monoclinic AlGa<sub>3</sub>N<sub>4</sub> (Cm, monoclinic), carbon substitutional on nitrogen, Wyckoff 2a (0.44, 0, 0.77), at the chemical potential limit that most favors the defect by r2SCAN with HSE06 band edges -> defect formation enthalpy with the Fermi energy at midgap 1.99 eV
chalcopyrite AgGaS<sub>2</sub>, gallium antisite on the sulfur site, in the growth environment that most promotes this defect by r2SCAN with HSE06 band edges (remark: further charges may be stable) -> defect formation enthalpy with the Fermi energy at midgap 2.57 eV
triclinic Nb<sub>2</sub>S<sub>9</sub> (P-1, triclinic), hydrogen at an interstitial site, in the growth environment that most promotes this defect by r2SCAN+rVV10 with HSE06 band edges -> defect formation enthalpy with the Fermi energy at midgap 0.34 eV
monoclinic AgHfKSeTe<sub>2</sub> (P2<sub>1</sub>/m, monoclinic), nickel substitutional on hafnium, in the growth environment that most promotes this defect by r2SCAN+rVV10 with HSE06 band edges (remark: further charges may be stable) -> defect formation enthalpy with the Fermi energy at midgap 1.17 eV